Simulation summary

We ran r2SCAN+rVV10 on a random alloy of ZnSn0.375Ge0.625As2 (I-42d) and found that its mixing energy is 6.7 meV/atom, its symmetric Margules parameter W is 0.114 eV per shared site, its ρ is 5.45 g/cm^3 and its volume expansion relative to Vegard's rule is 0.1 %.
We ran r2SCAN on a TaSnS₂(0001) slab (P6₃/mmc) (top layer S, then Ta and, on the other side, top layer Sn, then S) and found that its mean specific surface energy is 0.40 J/m2 and its tensile surface stress averaged over both faces and all in-plane directions is -0.6 N/m.
When the C-F pair (C_O–F_O) in α-quartz SiO₂ (P3₂21) is calculated with HSE06 (remark: C_O–F_O(0) has rearranged away from the named sites), the μ_spin(q = 0) is 1 Bohr magnetons.
When migration of the As_Si–V_Si pair in SiC (F4̄3m) (3C, q=0, unpaired electrons: 1) is calculated with HSE06, the ΔE_m for 3D migration is 4.90 eV and the highest saddle-point energy for solute jumps is 4.90 eV.
We ran HSE06 on the H-H pair (Hᵢ–Hᵢ) in sphalerite (ZnS) and found that its μ_spin(q = +2) is 0 Bohr magnetons and its μ_spin(q = 0) is 0 Bohr magnetons.
When a missing S atom (V_S) in AlBeLa₃S₇ (P6₃) (6c position, (x, y, z) = (0.11, 0.59, 0.28), growth chemical potentials minimizing the defect's E_form) is calculated with r2SCAN with HSE06 band edges (remark: further charges may be stable), the formation energy ΔE_f with the Fermi level at the center of the bandgap is 0.34 eV.
We ran r2SCAN on an Ag₂GeO₃(010) slab (P2₁2₁2₁) (top layer Ag, then O and AgGe) and found that its outward shift δz of outer Ag atoms with respect to mid-slab is -0.57 Å.
We ran r2SCAN with HSE06 band edges on a missing Se atom (V_Se) in ullmannite-type IrSbSe (P2₁3) (remark: further charges may be stable) and found that its zero-phonon line for electron capture in charge state +1 is 1.32 eV, its relaxation energy E_rel (electron capture, initial charge +1) is 0.20 eV, its mean phonon energy of the q → q − 1 electron-capture transition with q = +1 is 12 meV, its lower bound on the Huang–Rhys factor S for electron capture in charge state +1 is 17.0, its classical electron capture barrier for charge state +1 is 1.52 eV and its peak emission energy E_em for electron capture at charge +1 (if radiative) is 1.12 eV.